Computed values

formula & symmetry & system & theory & remark & result \\
\hline
ordered Sc$_{0.5}$In$_{0.25}$Al$_{0.25}$N & Cmmm & - & r2SCAN & doubtful & average electron effective mass 0.34 m0 \\
TaNa$_{3}$SeS$_{3}$ & Cm & - & r2SCAN & - & average S nearest-neighbor distance 2.275 Å; average Se nearest-neighbor distance 2.405 Å \\
WC$_{2}$ & R$\bar{3}$m & constrained to the WB$_{2}$ lattice & r2SCAN & - & electronic density of states near the Fermi level (within about 0.2 eV) 0.375 states/eV per atom \\
CSi$_{3}$ & P$\bar{6}$m2 & - & PBEsol & - & volume per atom 14.5 A^3/atom \\
Mn3B4 & Immm & - & r²SCAN+rVV10 & - & net spin moment 1.00 μB/atom \\
BSi$_{2}$As & I$\bar{4}$2d & +1.5% equibiaxial strain in (001) & GW (G0W0 from HSE06) & - & calculated energy gap 0.75 eV \\
In$_{2}$Bi$_{2}$S$_{5}$O & P1 & - & MACE-MPA-0 (machine-learned potential) & - & volume per atom 23.9 A^3/atom \\
RuB$_{2}$ & Pmmn & +0.5% equibiaxial strain in (010) & r2SCAN & - & electronic density of states near the Fermi level (within about 0.2 eV) 0.198 states/eV per atom; intraband plasma frequency ω$_{p}$ (isotropic average) 3.620 eV; directionally averaged resistivity–mean free path product 19.68 10⁻¹⁶ Ω m²; E$_{strain}$ 0.895 meV/atom; direction-averaged in-plane stress σ$_{ip}$ (positive for tension) 3.104 GPa \\